| crystal | case | method | remark | result |
|---|---|---|---|---|
| atomic Cl adsorbed on Ni-terminated δ-Ni2Si(100) (axes b < a < c) | - | detailed balance with unit sticking on r²SCAN+rVV10//rev-vdW-DF2 | the same calculation in rev-vdW-DF2 missed its lab check on binding energies | log10(k_des/s⁻¹) at 200 °C -24.5; log10(k_des/s⁻¹) at 300 °C -17.7; log10(k_des/s⁻¹) at 400 °C -13.0 |
| the gas-phase ligand exchange Ir(acac)(CO)2 + Zn(C2H5)2 → Ir(C2H5)(CO)2 + Zn(C2H5)(acac) | acac: acetylacetonate | ωB97X-D3(BJ) | - | entropy of reaction at 298 K and 1 bar 7.5 J/(mol K); ZPE contribution to the enthalpy of reaction -4.2 kJ/mol |
| monoclinic hafnium oxide | S_{O}, ground-state configuration in each charge state | HSE06 | the supercell may bias an open shell's anisotropy; not checked against measurements | change in charged-state formation energy at E_F = VBM, q = -1, hydrostatic ΔV/V = -1.5% 133 meV; change in charged-state formation energy at E_F = VBM, q = -1, hydrostatic ΔV/V = +1.5% -144 meV; formation enthalpy change of the defect in charge state -1 with -2% equibiaxial strain in the (001) plane, Fermi energy at the valence-band edge 681 meV; formation enthalpy change of the defect in charge state -1 with +2% equibiaxial strain in the (001) plane, Fermi energy at the valence-band edge -598 meV; formation energy change ΔE_form at the VBM for defect charge -1 (uniaxial stress ∥ [100], -1% strain) 69 meV; formation energy change ΔE_form at the VBM for defect charge -1 (uniaxial stress ∥ [100], +1% strain) -76 meV |
| C40 HfSn2 | crystal structure from r2SCAN | r²SCAN + Boltzmann transport with a constant relaxation time | this method missed its lab check on Hall coefficients for a constant mean free path; the mean Hall coefficient's sign depends on the scattering that is assumed | weak-field ordinary Hall coefficient at 295 K with the magnetic field along the a axis -1.74 ×10⁻¹⁰ m³/C; low-field ordinary R_H (295 K, H ∥ c) -0.769 ×10⁻¹⁰ m³/C; ordinary Hall effect (OHE) coefficient averaged over orientations at 295 K (weak field, negative for electrons) -1.41 ×10⁻¹⁰ m³/C |
| the reaction Ru(EtCp)(dmpd)* → Ru(cyclo[C(CHCH3)CHCHCHCH])(dmpd)* + H* on Ru(0001) precovered with 7.5 NH per nm² | 1.59 nm² cell, dmpd: 2,4-dimethylpentadienyl | r²SCAN+rVV10//rev-vdW-DF2 | the same calculation in rev-vdW-DF2 missed its lab check on clean surfaces' barriers | E_a from the adsorbed reactant 0.79 eV |
| interstitial H near the interface of SiO2 on Si(001) under 1.5% biaxial tension | 8.2 Å into the Si from interface 1, bonded to 2 Si at charge +1, bonded to 1 Si at charge -1 | HSE06 | one site in one model; a metastable level; this method missed its lab check | trap energy E_T − E_V for the 0/-1 transition, with respect to the a-SiO2 valence band 4.17 eV; (0/-1) charge transition level below the CBM of amorphous SiO2 3.31 eV |
| gaseous GaH2 | name: gallium dihydride | B2GP-PLYP-D3(BJ)//ωB97X-D3(BJ) | not checked against measurements | vertical ionization potential 7.96 eV; AIE 6.95 eV; vertical electron affinity EA_v 0.65 eV; adiabatic EA 1.08 eV; VDE (anion) 1.45 eV |
| InGaZnO4 (amorphous, low density, 4.75 g/cm³) | O atom (bonded to 1 In, 1 Ga and 1 Zn; 3.77 Å from the defect) at interstitial H (charge -1; as a hydroxyl; nearest metals In at 2.6 Å, Zn at 2.7 Å, In at 2.7 Å, Ga at 3.0 Å and Ga at 3.1 Å) | r2SCAN | not checked against measurements; a learned potential made the glass; metals trap two of the electrons, and in HSE06 such forms are almost never as stable as charge +1; without the cell's charged background, about 0.2 eV higher per unit of positive charge; with the core hole its sign may differ | ΔE_B(O 1s, initial state) with respect to the pristine-film O average 0.12 eV; O 1s binding energy shift in the initial-state approximation, relative to the same atom without the defect 0.15 eV |